Al5Ni3PtCo (space group P4mm, tetragonal), Hg at the Al position (site 5 of 5), on 1 of 20 sublattice sites by rev-vdW-DF2 (remark: doubtful: it includes the strain energy of another functional's geometry) -> ΔE_sub 2.12 eV
MgNiN (space group P42/mmc), Mn substituting for Mg, 1 in 8 by GGA-PBEsol -> ΔE_sub 1.25 eV
WZrN (space group P4/nmm, tetragonal), P at the N position, on 1 of 8 sublattice sites by r2SCAN+SOC -> ΔE_sub 1.78 eV
antifluorite dimagnesium germanide (space group Fm-3m, cubic), P at the Mg position, on 1 of 16 sublattice sites by r²SCAN (remark: doubtful) -> ΔE_sub 2.39 eV
Au5MgAs (space group P4/mmm, tetragonal), Ag at the Au position (10-fold site), on 1 of 20 sublattice sites by HSE (remark: doubtful: it includes the strain energy of another functional's geometry) -> ΔE_sub 0.01 eV
pentaniobium trisilicide (space group Fmmm, orthorhombic), In at the Si position (site 3 of 3), on 1 of 12 sublattice sites by vdW-DF2 -> ΔE_sub 2.88 eV
TiPtSi (space group Pnma), Nb substituting for Ti, 1 in 8 by GAM -> ΔE_sub 0.09 eV
RbFrSb3 (space group Fmmm, orthorhombic), P at the Sb position (site 1 of 2), on 1 of 18 sublattice sites by SG4 (remark: doubtful: it relaxed to a cell whose proportions differ from the given one's by over 8%) -> ΔE_sub 0.07 eV
Cd6S5Se (space group Pmmm, orthorhombic), I at the S position (site 3 of 3), on 1 of 20 sublattice sites by MACE-MPA-0 (machine-learned potential) -> ΔE_sub 0.20 eV
AgAuPdCa (space group I-4m2, tetragonal), Cd at the Au position, on 1 of 8 sublattice sites by r²SCAN -> ΔE_sub 0.60 eV
Zr2Hf2N3 (space group P-1, triclinic), O at the N position (next to 2 Hf and 4 Zr), on 1 of 12 sublattice sites by HSE (remark: doubtful: it includes the strain energy of another functional's geometry) -> ΔE_sub -1.20 eV
W4NbCN4 (space group P3m1, trigonal), B at the N position (site 2 of 4), on 1 of 16 sublattice sites by r²SCAN -> ΔE_sub -1.55 eV
Al6As5Sb (space group Pmm2), Zn substituting for Al (site 1 of 4), 1 in 12 by r2SCAN+rVV10 -> ΔE_sub 1.11 eV
Ba4N2F (space group R-3m, rhombohedral), As at the N position, on 1 of 8 sublattice sites by r2SCAN+rVV10 (remark: doubtful: it includes the strain energy of another functional's geometry) -> ΔE_sub -0.09 eV
AgAlTe2 (space group I-42d), Mo substituting for Al, 1 in 8 by r²SCAN -> ΔE_sub 3.06 eV
TaLu2LaO7 (space group Cmcm, orthorhombic), Ti at the Ta position, on 1 of 4 sublattice sites by HSE (remark: doubtful: it includes the strain energy of another functional's geometry) -> ΔE_sub 2.96 eV
gamma-copper(II) molybdate, Cr at the Cu position (site 2 of 3), on 1 of 6 sublattice sites by r2SCAN+rVV10 (remark: doubtful: it includes the strain energy of another functional's geometry) -> ΔE_sub -3.95 eV
AlZn2Au2 (space group P2/c, monoclinic), Ge at the Al position, on 1 of 6 sublattice sites by r2SCAN+SOC (remark: doubtful: it includes the strain energy of another functional's geometry) -> ΔE_sub 1.13 eV
rock-salt ZrN (space group Fm-3m), Y substituting for Zr, 1 in 16 by r²SCAN (remark: doubtful) -> ΔE_sub -0.03 eV
GaIn5N6 (space group R3, rhombohedral), O at the N position (site 4 of 4), on 1 of 12 sublattice sites by rSCAN (remark: doubtful: it includes the strain energy of another functional's geometry) -> ΔE_sub -2.15 eV
Cu2CdGeTe4 (space group I-42m), Se substituting for Cd, 1 in 4 by PET-MAD-S 1.6 (machine-learned potential) -> ΔE_sub 2.15 eV
AlZnAg2Te4 (space group I-4, tetragonal), In at the Al position, on 1 of 4 sublattice sites by r2SCAN+SOC (remark: doubtful: it includes the strain energy of another functional's geometry) -> ΔE_sub 0.25 eV
AlGaIn2As4 (space group P3m1, trigonal), Ge at the In position (site 1 of 2), on 1 of 8 sublattice sites by PET-OMAD-S (machine-learned potential) -> ΔE_sub 0.51 eV
HgS (space group P42/mnm), Au substituting for Hg, 1 in 16 by optB86b-vdW (remark: doubtful: it includes the strain energy of another functional's geometry) -> ΔE_sub 1.14 eV